Calculated properties

gas-phase reaction GeF3Cl → GeF2Cl + F
functional: PBE0-D3(BJ)
R(Ge-F_LG) in the reactant, LG = leaving group: 1.693 angstrom
total Wiberg-Mayer bond order to the leaving ligand: 0.70
relaxed force constant of the cleaved bond, before cleavage: 518 N/m
total Bader charge of the departing ligand in the reactant complex: -0.69 e
De to unrelaxed fragments: 507 kJ mol⁻¹

gas-phase reaction GeF(OH)3 → Ge(OH)3 + F
functional: PBE0-D3(BJ)
R(Ge-F_LG) in the reactant, LG = leaving group: 1.724 angstrom
total Wiberg-Mayer bond order to the leaving ligand: 0.63
relaxed force constant of the cleaved bond, before cleavage: 413 N/m
total Bader charge of the departing ligand in the reactant complex: -0.73 e
De to unrelaxed fragments: 536 kJ mol⁻¹

the gas-phase reaction GeMeF3 → GeMeF2 + F
functional: PBE0-D3(BJ)
R(Ge-F_LG) in the reactant, LG = leaving group: 1.709 angstrom
total Wiberg-Mayer bond order to the leaving ligand: 0.69
relaxed force constant of the cleaved bond, before cleavage: 477 N/m
total Bader charge of the departing ligand in the reactant complex: -0.71 e
De to unrelaxed fragments: 541 kJ mol⁻¹